With PBEsol (partly with r2SCAN force constants) + T-matrix, we obtain for Sb on Ga's site in ZnInGaO4 (R3m) (ordered model, neutral) (remark: not checked against measurements; the real, disordered material conducts heat much less well) a f_res,min from the phonon scattering phase shifts, sharp or broad resonance of 1.5 THz.
Calculations on Zr at the Al position in B3 AlP (charge +1) with PBEsol (partly with r2SCAN force constants) + T-matrix (remark: not checked against measurements; the defect's scattering is probably a little low; a charged defect's resonance can depend on the cell's size; from a small supercell, whose images affect the defect strongly) yield a f_res,min from the phonon scattering phase shifts, sharp or broad resonance of 2.3 THz.
With HSE06 (partly with r2SCAN force constants) + T-matrix, we obtain for Al in an interstitial position in ZB GaAs (charge +3) (remark: not checked against measurements; the defect's scattering is probably a little low; a charged defect's resonance can depend on the cell's size) a f_res,min from the phonon scattering phase shifts, sharp or broad resonance of 4.3 THz.
With HSE06 (partly with r2SCAN force constants) + T-matrix, we obtain for C at the Be position in wurtzite BeO (charge -2, C relaxed off the site, like an interstitial beside a vacancy) (remark: not checked against measurements; the defect's scattering is probably a little low; a charged defect's resonance can depend on the cell's size) a f_res,min from the phonon scattering phase shifts, sharp or broad resonance of 5.2 THz.
With PBEsol (partly with r2SCAN force constants) + T-matrix, we obtain for Ni in an interstitial position in 2H-AlN (neutral) (remark: not checked against measurements) a f_res,min from the phonon scattering phase shifts, sharp or broad resonance of 4.6 THz.
Calculations on Mg on Ge's site in zinc-blende GeSi (F-43m) (ordered model, neutral, 2 unpaired electrons) with PBEsol (partly with r2SCAN force constants) + T-matrix (remark: not checked against measurements; leaves out scattering by the defect's spin or reorientation; the change in the bonds probably reaches beyond the atoms calculated; rough, as its electronic state depends on the k-points; the real, disordered material conducts heat much less well) yield a f_res,min from the phonon scattering phase shifts, sharp or broad resonance of 2.4 THz.
Calculations on Pt at the Al position in alpha-Al2O3 (charge +1) with r2SCAN + T-matrix (remark: not checked against measurements; the defect's scattering is probably a little low; a charged defect's resonance can depend on the cell's size) yield a f_res,min from the phonon scattering phase shifts, sharp or broad resonance of 4.8 THz.
With r2SCAN + T-matrix, we obtain for Zn in an interstitial position in 4H-SiC (P63mc) (4H polytype, neutral) (remark: not checked against measurements) a f_res,min from the phonon scattering phase shifts, sharp or broad resonance of 2.8 THz.
With HSE06 (partly with r2SCAN force constants) + T-matrix, we obtain for Ga at the Si position in β-Si3N4 (P63/m) (charge -1) (remark: not checked against measurements; the defect's scattering is probably a little low; a charged defect's resonance can depend on the cell's size; this method makes the pure crystal's conductivity far too high) a f_res,min from the phonon scattering phase shifts, sharp or broad resonance of 5.2 THz.
With HSE06 (partly with r2SCAN force constants) + T-matrix, we obtain for interstitial B in wurtzite ZnO (P63mc) (charge +3) (remark: not checked against measurements; the defect's scattering is probably a little low; a charged defect's resonance can depend on the cell's size; rough, as an atom is too loosely held to be harmonic) a f_res,min from the phonon scattering phase shifts, sharp or broad resonance of 1.0 THz.
Calculations on Pd on a lattice site in diamond cubic Si (neutral) with r2SCAN + T-matrix (remark: not checked against measurements; rough, as its electronic state depends on the k-points; rough, as an atom is too loosely held to be harmonic) yield a f_res,min from the phonon scattering phase shifts, sharp or broad resonance of 1.1 THz.
With PBEsol (partly with r2SCAN force constants) + T-matrix, we obtain for oxygen vacancies in monoclinic HfO2 (P21/c) (fourfold O site, charge +2) (remark: not checked against measurements; the defect's scattering is probably a little low; a charged defect's resonance can depend on the cell's size; the host's anharmonic force constants fit less well than usual; a lower structure may have been missed; this charge state may not be the stable one) a f_res,min from the phonon scattering phase shifts, sharp or broad resonance of 5.2 THz.
With HSE06 (partly with r2SCAN force constants) + T-matrix, we obtain for O on a lattice site in diamond (C) (charge -1, 1 unpaired electron) (remark: not checked against measurements; leaves out scattering by the defect's spin or reorientation; rough, as its spin state depends on the k-points) a f_res,min from the phonon scattering phase shifts, sharp or broad resonance of 9.8 THz.
Calculations on a vacancy on Sb's site in AlSb (F-43m) (charge +3) with r2SCAN + T-matrix (remark: not checked against measurements; the defect's scattering is probably a little low; a charged defect's resonance can depend on the cell's size; a lower structure may have been missed; this charge state may not be the stable one) yield a f_res,min from the phonon scattering phase shifts, sharp or broad resonance of 3.6 THz.